CaCdRuZn3 (#160) by DFT (PBEsol) (remark: doubtful: the cell and its end members may not have kept one structure) → E_mix (ref. Ca2RuZn3 and Cd2RuZn3, both R-3m) -74.33 meV/atom